Computed values

With ωB97M-V//r2SCAN+rVV10, we obtain for the reaction Hf-O-H* + ZrCl4 → Hf-O-ZrCl3* + HCl (next cycle's ligand exchange; following O-H* + HfCl4 → O-HfCl3* + HCl and then O-HfCl3* + H2O → O-HfCl2(OH)* + HCl and then O-HfCl2(OH)* + H2O → O-HfCl(OH)2* + HCl and then O-HfCl(OH)2* + H2O → O-Hf(OH)3* + HCl; the grafted Hf is bonded to one O and one OH of the surface) on hydroxylated (101) surface of α-cristobalite SiO2, 4.9 OH nm⁻², all single silanols (1.63 nm² cell) (remark: r2SCAN+rVV10 missed its lab check on barriers; a lower path may exist) an activation barrier relative to the adsorbed state of 1.29 eV and an energetic span of the reaction path, desorption included (largest rise from any state to a later one) of 1.49 eV.

With rev-vdW-DF2//r2SCAN+rVV10, we obtain for the etch step (*Ge)(*GeH)2GeCl + H2O(g) → (*Ge)(*GeH)GeCl(OH) + *GeH2 (H2O breaking the Ge-Ge chain bond) on (110)-oriented germanium in which every top surface atom carries one H atom (1.36 nm² cell) (remark: r2SCAN+rVV10 missed its lab check on barriers) an activation barrier relative to the adsorbed reactants of 2.40 eV, a ΔE‡ measured from the separated reactants of 2.17 eV and an Ea,rev of 0.92 eV.

Calculations on the etch step (*N)SiF3 + HF(g) + HF(g) → *NH + HF(g) + SiF4(g) (HF breaking the last Si-N back bond, with a second HF as the proton's relay; once the site has reacted with 2 HF) on β-Si3N4(0001) surface with 6.0 F atoms and 6.0 NH groups per nm² (1.50 nm² cell) with RPBE//r2SCAN+rVV10 (remark: r2SCAN+rVV10 missed its lab check on barriers) yield an activation barrier relative to the adsorbed reactants of 1.39 eV, a ΔE‡ measured from the separated reactants of 1.08 eV and an Ea,rev (from adsorbed products) of 2.36 eV.